Formula & Space group & System & Functional & Remark & Result \\
\hline
hafnium aluminum nitride (Hf$_{10}$Al$_{6}$N) & No. 162 & - & PET-OMat-S (machine-learned potential) & without LO-TO splitting & top zone-centre optical mode 410 cm^-1 \\
Ag-Cu-In compound Ag$_{2}$CuIn$_{2}$ & No. 139 & - & PBEsol & - & D(E) averaged from about 0.2 eV below to about 0.2 eV above E$_{F}$ 0.345 states/eV per atom \\
Fe-Pd-Au compound FePd$_{4}$Au & No. 47 & spin spiral with a rotation angle of 90° & PBEsol & - & total magnetic moment per atom 0.00 μ_B/atom \\
Y2Ni6AlTl3 & C2/m & +2% biaxial strain in the (100) plane & r2SCAN & - & volume per atom 17.3 Å³/atom \\
Hg$_{4}$Pb$_{2}$SSe$_{5}$ & No. 156 & - & PBEsol & - & ΔH$_{f}$ -0.21 eV atom⁻¹ \\
Nb-V-Ni compound Nb$_{2}$VNi & No. 40 & uniaxially strained by +1.6% along [010], zero transverse strain & HSEsol+SOC & - & D(E) averaged from about 0.2 eV below to about 0.2 eV above E$_{F}$ 0.705 states/eV per atom \\
CaSO & No. 44 & - & r2SCAN & - & hole effective mass (harmonic mean over directions) 1.220 m0 \\
manganese tungsten phosphide (MnWP$_{2}$) & No. 194 & - & r2SCAN & doubtful & elastic stiffness c33 299.8 GPa; elastic stiffness c44 176.7 GPa; local orbital moment on the most magnetic species 0.074 μ_B; Voigt-Reuss-Hill Poisson ratio ν$_{VRH}$ 0.195; aggregate compressional wave velocity V$_{P}$ 5.910 km s⁻¹; shear sound speed (polycrystalline) 3.637 km s⁻¹ \\
SbGaO$_{3}$ & No. 160 & - & PBEsol & - & ΔH$_{f}$ -1.60 eV atom⁻¹ \\
Eu-Ni-Pb compound EuNiPb$_{3}$ & No. 107 & - & r2SCAN & - & total magnetic moment per atom 1.40 μ_B/atom \\
CuLuP$_{2}$Se$_{6}$ & No. 163 & - & r2SCAN+D3(BJ) & - & hole effective mass (harmonic mean over directions) 1.402 m0 \\
gallium aluminum arsenide (GaAl$_{2}$As$_{3}$) & No. 156 & - & PBEsol & - & volume per atom 22.9 Å³/atom \\